Calculations on beryllium replacing boron complexed with beryllium replacing boron in cubic boron nitride (q = -1, S = 1/2, approximately C_2v symmetry) with HSE yield a total boron spin population of -0.01 electrons, a total beryllium spin population of 0.05 electrons and a total nitrogen spin population of 0.96 electrons. Calculations on boron replacing silicon complexed with a carbon-on-silicon antisite defect in 4H-silicon carbide (space group No. 186) (4H host, spin-1/2 pair with charge 0 on two quasi-cubic silicon sites, roughly C1 symmetry) with HSE yield a total boron spin population of 0.02 electrons, a total carbon spin population of 0.92 electrons and a total silicon spin population of 0.06 electrons.